First-principles data

bare Co(0001) versus amorphous SiO2 with 4.1 OH per nm², initial uptake of HfCl4 after the inhibitor acetylacetone (enol) (100 Pa; a layer with a one-molecule gap in each cell wherever it stays), precursor at 10 Pa
functional: transition-state theory on r2SCAN+rVV10 (no better than guessing on published processes)
remark: this method missed its lab check on sticking probabilities; first steps on ideal surfaces, not a film's selectivity; one patch of a glass that a learned potential made; the slab has a lower form; this approach missed its lab check on selectivity; uptake on Co(0001) may be too high
log10 of the uptake rate on Co(0001) over that on SiO2 (150 °C): 0.0
log10 of the uptake rate on Co(0001) over that on SiO2 (250 °C): 0.0
log10 of the uptake rate on Co(0001) over that on SiO2 (350 °C): 0.0